First-principles data

| formula | symmetry | theory | result |
|---|---|---|---|
| C10H15Br2N3Zn | P-1, No. 2 | r2SCAN+rVV10 shifted to the HSE06 gap | refractive index at 589 nm (at 36° from c) 1.66; refractive index at 589 nm (at 17° from a) 1.80; refractive index at 589 nm (at 55° from c) 1.89 |
| BaCuO2Cl | Cmcm | r2SCAN shifted to the HSE06 gap | refractive index at 589 nm (along a) 1.98; refractive index at 589 nm (along b) 1.67; refractive index at 589 nm (along c) 2.12 |
| Cs3TlNp2Se6 | C2/m, No. 12 | r2SCAN+rVV10 shifted to the HSE06 gap | refractive index at 589 nm (at 33° from c) 2.42; refractive index at 589 nm (along b) 2.46; refractive index at 589 nm (at 51° from a) 2.64 |
| Cs2Bi(CO3)2 | C2/m, No. 12 | r2SCAN shifted to the HSE06 gap | refractive index at 589 nm (at 22° from a) 1.71; refractive index at 589 nm (at 47° from c) 1.80; refractive index at 589 nm (along b) 2.76 |
| C5H10Ag2N4S2 | P2/c, No. 13 | r2SCAN+rVV10 shifted to the HSE06 gap | refractive index at 589 nm (at 23° from c) 1.75; refractive index at 589 nm (along b) 1.78; refractive index at 589 nm (at 25° from a) 2.12 |
| Sr2O(SO4) | C2/m, No. 12 | r2SCAN shifted to the HSE06 gap | refractive index at 589 nm (nearly perpendicular to the bc plane) 1.67; refractive index at 589 nm (along b) 1.69; refractive index at 589 nm (at 5° from c) 1.71 |
| CsAg2NbBr8 | P-1, No. 2 | r2SCAN+rVV10 shifted to the HSE06 gap | refractive index at 589 nm (at 37° from a) 2.27; refractive index at 589 nm (at 34° from c) 2.25; refractive index at 589 nm (at 50° from b) 2.59 |
| K2ZnMnCl6 | R-3, No. 148 | r2SCAN+U shifted to the HSE06 gap | refractive index at 589 nm (across c) 1.80; refractive index at 589 nm (along c) 1.79 |
| 6H-perovskite Ba3InRu2O9 | - | r2SCAN shifted to the HSE06 gap | refractive index at 589 nm (across c) 2.14; refractive index at 589 nm (along c) 3.34 |
| BiFePaO5 | C2/c | r2SCAN+U shifted to the HSE06 gap | refractive index at 589 nm (at 4° from a) 2.34; refractive index at 589 nm (along b) 2.47; refractive index at 589 nm (nearly perpendicular to the ab plane) 2.62 |
| K3LuSi3O9 | Pmn21 | r2SCAN shifted to the HSE06 gap | refractive index at 589 nm (along a) 1.57; refractive index at 589 nm (along b) 1.59; refractive index at 589 nm (along c) 1.58 |
| Sr2InRhO5 | Cmc2_1, No. 36 | r2SCAN shifted to the HSE06 gap | refractive index at 589 nm (along a) 2.36; refractive index at 589 nm (along b) 2.25; refractive index at 589 nm (along c) 2.13 |
| Tc2SeS3 | P-1 | r2SCAN+rVV10 shifted to the HSE06 gap | refractive index at 589 nm (nearly perpendicular to the ab plane) 3.34; refractive index at 589 nm (at 54° from a) 5.03; refractive index at 589 nm (at 25° from b) 5.45 |
| PbAt2 | P6_3mc, No. 186 | r2SCAN+rVV10 shifted to the HSE06 gap | refractive index at 589 nm (across c) 3.10; refractive index at 589 nm (along c) 3.14 |
| Gd2Ge2O7 | P1, No. 1 | r2SCAN shifted to the HSE06 gap | refractive index at 589 nm (at 34° from b) 1.89; refractive index at 589 nm (at 41° from c) 1.90; refractive index at 589 nm (at 40° from a) 1.92 |
| C6H14ClNO6 | P2_1, No. 4 | r2SCAN+rVV10 shifted to the HSE06 gap | refractive index at 589 nm (at 35° from c) 1.54; refractive index at 589 nm (along b) 1.58; refractive index at 589 nm (at 36° from a) 1.60 |